Simulation summary

Calculations on the reaction AlH2(EtCp)* → AlH2* + (EtCp)* on Al-terminated NiAl(100) with r²SCAN+rVV10//rev-vdW-DF2 (remark: the same calculation in rev-vdW-DF2 missed its lab check; an adsorbate's ring lies on the surface, and has nearly left its metal; the barrier may be far too high, as the top wasn't joined to the reactant; no saddle, as the path falls straight to the products) yield an energy of the proposed path's top above the adsorbed reactant of 0.33 eV.